DFT results

According to r2SCAN+D3(BJ), Sb replacing Bi in GeBiTe₃ (P-31m, no. 162) (on 1 of 6 sublattice sites) has a length of lattice vector a of 7.347 Å, a unit cell dimension c of 7.433 Å, an average bond length at the dopant site (6 nearest neighbors) of 3.109 Å and a relative change in volume per atom of -0.539 %. At the r2SCAN+SOC level, the (110) surface of Hf3Zr2C2N3 (I4mm) (4.6 Å film) (remark: doubtful: it includes the strain energy of another functional's geometry) shows a surface energy per unit area of 1.81 J/m².